Calculated properties

Calculations on La$_{3}$RhZn$_{3}$SnGe (P$\bar{6}$) with vdW-DF2 (remark: doubtful: it includes the strain energy of another functional's geometry) yield an energy of mixing from La3RhZn3Sn2 and La3RhZn3Ge2 in the P-62m structure of 7.272 meV/atom.